- MgCaO2 (R-3m, no. 166): PET-OMAD-S (machine-learned potential) bulk modulus 129 GPa